Simulation summary

* Fe2O3 (iron oxide) (C2, monoclinic): r2SCAN+U energy gain of noncollinear order over the lowest collinear state 0.0 meV per magnetic atom, energy lowering due to spin noncollinearity with the structure frozen 0.0 meV per magnetic atom, noncoplanar energy gain ΔE vs. the lowest collinear or coplanar spin arrangement 0.0 meV per magnetic atom, energy gain of the lowest magnetic state found (collinear or noncollinear) over the trial's own order 0.0 meV per magnetic atom, m_net per magnetic atom (spins free to rotate) 1.25 Bohr magnetons, μ₀M (noncollinearity allowed) 0.53 T
* intermetallic MgZr (P6_3/mmc, hexagonal): r2SCAN+rVV10 crystal density 4.29 g/cm³, atomization energy per atom 3.81 eV atom⁻¹, electronic density of states at the Fermi level N(EF) 0.514 per eV per atom